With PET-MAD-S 1.6 (machine-learned potential), we obtain for ordered Al0.5Ga0.5N [P-4m2, #115] a mean atomic volume of 10.9 Å³/atom.
With HSE, we obtain for InLu2Zr [P4/mmm, #123] a Debye characteristic temperature from elastic data of 244.9 K.
With r2SCANh, we obtain for NbRbSe3 [Cmc2_1, #36] a calculated E_gap of 0.54 eV.
Calculations on Cu3Pt2 [R-3m, #166] with MS1 yield an electronic DOS in a window of about ±0.2 eV centered on the Fermi energy of 0.359 states/eV per atom.
With MS2, we obtain for Cd2HfSnO6 [R3] (remark: doubtful: it includes the strain energy of another functional's geometry) a formation energy referenced to the R3c phases of CdSnO3 and CdHfO3 of -3.781 meV/atom.
Calculations on In4NSb3 [P3m1, #156] with SevenNet-0 (machine-learned potential) yield a mean atomic volume of 30.5 Å³/atom.
Calculations on Ni5PdV2 [I4/mmm, #139] with PET-OMat-S (machine-learned potential) yield a mean atomic volume of 11.9 Å³/atom.
With r2SCAN+rVV10, we obtain for Ge2Si3Sn [I-4m2, #119] a mean atomic volume of 22.9 Å³/atom.
Calculations on AgBiMg [C2/m, #12] with N12 yield a mean atomic volume of 24.0 Å³/atom.
Calculations on S2SeSn3 [C2/m, #12] with r²SCAN yield a lattice parameter a of 7.202 Å, a cell length b of 12.46 Å, a unit-cell edge length c of 4.152 Å, a ρ_calc of 5.444 g/cm³, a mean nearest-neighbour (NN) spacing of 2.908 Å and a mean interatomic distance between sulfur and its 6 nearest neighbouring atoms of 2.921 Å.
Calculations on Hf2N2Ti [R3m, #160] with PET-MAD-S 1.6 (machine-learned potential) yield a heat of formation of -1.49 eV atom⁻¹.
With HSE, we obtain for ordered Cs0.5K0.5CdAs [P-3m1, #164] a calculated E_gap of 0.49 eV.
Calculations on Ag4Al3 [Immm, #71] (+2% isotropic strain within the (001) plane) with EAM (force field) (remark: doubtful: it relaxed to a cell whose proportions differ from the given one's by over 8%) yield a mean atomic volume of 17.1 Å³/atom.
With GGA-PBEsol, we obtain for LaNiZn [P4/nmm] an electronic DOS in a window of about ±0.2 eV centered on the Fermi energy of 0.728 states/eV per atom, an unscreened plasma energy averaged over polarisation directions of 4.569 eV, a Drude plasma frequency for light polarized in the basal plane of 5.207 eV, a c-axis Drude plasma frequency of 2.902 eV, a directionally averaged resistivity–mean free path product of 11.63 10⁻¹⁶ Ω m² and an ab-plane ρ × λ of 9.083 10⁻¹⁶ Ω m².
Calculations on ordered Ga0.75Al0.25P0.75Sb0.25 [Cm, #8] with GGA-PBEsol yield a heat of formation of -0.33 eV atom⁻¹.
Calculations on Bi2CaHfO6 [R3, #146] (-2.4% isotropic strain within the (0001) plane) with HSE (remark: without LO-TO splitting) yield a highest optical phonon frequency at Γ of 679 cm^-1.